DFT results

We ran DFT-PBEsol on monoclinic Hg3AsClI2 (Pm) (remark: without LO-TO splitting) and found that its highest phonon wavenumber at q = 0 (without LO–TO splitting) is 219 cm^-1.

We ran GW (G₀W₀@HSE06) on tetragonal zinc tin phosphide (ZnSnP2) (P-4m2) (at 8 GPa) and found that its calculated band-gap energy is 1.68 eV. In experiments on ZnSnP2 (chalcopyrite, I-42d), the band gap is 1.45 eV (300 K, direct, undoped).